DFT results

## CCCC(a) → 2 C2(a) over Ir(111)
harmonic transition-state theory on optB88-vdW//rev-vdW-DF2 results
remark: the same calculation in rev-vdW-DF2 missed its lab check on barriers
log10(kf/s⁻¹) at 200 °C: -1.3
log10(kf/s⁻¹) at 300 °C: 1.3
log10(kf/s⁻¹) at 400 °C: 3.1
log₁₀(k_−1/s⁻¹), reverse step, per site with θ = 1 for each reacting adsorbate, T = 300 °C: 2.5

## (0001) face of beta-Si3N4 carrying 6.0 NH2 and 6.0 NH groups per square nanometer, etch step (*N)2(*NH)Si(SH) + HF(g) + H2O(g) → (*N)2(*NH)SiF + H2O(g) + H2S(g) (HF replacing SH, with H2O as the proton's relay), periodic slab with a lateral area of 1.50 nm²
transition-state theory on HSE06-D3(BJ)//r²SCAN+rVV10 with a CCSD(T) cluster correction results
remark: r2SCAN+rVV10 missed its lab check on barriers; a barrierless path may exist; a higher saddle may lie on the way; a lower adsorbed state, with the proton already passed, may exist
log10(k/s⁻¹) for barrier crossing from the adsorbed state at 25 °C: -17.8
log10(k/s⁻¹) for barrier crossing from the adsorbed state at 250 °C: -4.8
log10(k/s⁻¹) for barrier crossing from the adsorbed state at 600 °C: 2.1

## amorphous InGaZnO4 (a-InGaZnO4), In atom (bonded to 5 O at 2.07 to 2.18 Å), defect-free, melt-quenched sample 7
HSE06 on r²SCAN geometries results
remark: such values missed their lab check, which had only other elements; a learned potential made the glass
¹¹⁵In nuclear quadrupole coupling constant (C_Q): 179 MHz

## monoclinic zirconia, zirconium monovacancy (V_Zr), net magnetization 0 μB (q = 0), 1 μB (q = -1)
DD-r²SCAN results
remark: a lower electronic state was found; such values missed their lab check
Franck–Condon relaxation energy in charge state 0 after a vertical transition from charge state -1: 2.46 eV

## gas-phase reaction Zr(NMe2)3(NiPr2) → Zr(NHiPr)(NMe2)3 + propene
transition-state theory on PBE0-D3(BJ) results
remark: not checked against measurements
log10 of the high-pressure-limit unimolecular rate constant k∞ in s⁻¹ at 200 °C: -17.1
log10 of the high-pressure-limit unimolecular rate constant k∞ in s⁻¹ at 300 °C: -11.8
log10 of the high-pressure-limit unimolecular rate constant k∞ in s⁻¹ at 400 °C: -8.1

## B/P co-doped amorphous silica (3 B and 2 P per 14 Si, Si28B6P4O75 supercell), reaction P-O + H2 → P-H + H-O of one molecule with one P-O bond, single representative site, bond length 1.56 Å, bond angle 143° at the leaving O, nearest neighbors 4 O for the attacked P and 1 P and 1 Si for the leaving O
rev-vdW-DF2 on r²SCAN+rVV10 geometries results
remark: barely checked against measurements; the glass is a bond-switching model; other bonds change too; probably about 0.2 eV too low, to judge by coupled cluster on molecules; the highest of 2 saddles; the H passes by way of another atom; a higher saddle may lie on the way
ETS (vs. free gas + empty glass): 2.12 eV
activation energy Ea from the lowest-energy pre-reaction state at the bond: 1.77 eV

## zinc-blende indium phosphide [F-43m, no. 216], substitutional niobium impurity at the indium site (Nb_In), 1×10²⁰ cm⁻³ of defects in the +2 charge state, neglecting phonon-carrier scattering
HSE06 (partly with r²SCAN force constants) + T-matrix and Boltzmann transport results
remark: the same calculation in r2SCAN missed its lab check on dopants that give free carriers; the defect's scattering is probably a little low; from a small supercell, whose images affect the defect strongly
phonon thermal conductivity at 300 K with mean free paths limited to 20 nm by boundary scattering: 3.58 W/(m·K)
phonon thermal conductivity at 300 K with mean free paths limited to 100 nm by boundary scattering: 7.57 W/(m·K)
phonon thermal conductivity at 300 K with mean free paths limited to 1000 nm by boundary scattering: 14.7 W/(m·K)

## hydroxylated α-cristobalite SiO2(101) with 4.9 single silanols per nm², reaction O-GaMe2* + H2O → O-GaMe(OH)* + CH4 (co-reactant's ligand exchange; following O-H* + GaMe3 → O-GaMe2* + CH4; the grafted Ga is bonded to one O and one OH of the surface), 1.63 nm² slab cell
rev-vdW-DF2//r²SCAN+rVV10 results
remark: not checked against measurements
E_ads before reaction (negative = bound): -0.81 eV
E(separated products) − E(separated reactants): -0.59 eV
best-site reaction energy including product desorption, from separated reactants to separated products (best of the sites found): -1.09 eV
product-complex energy relative to the separated reactants (products adsorbed, not yet desorbed): -0.73 eV
ΔE_des of the gaseous product: 0.14 eV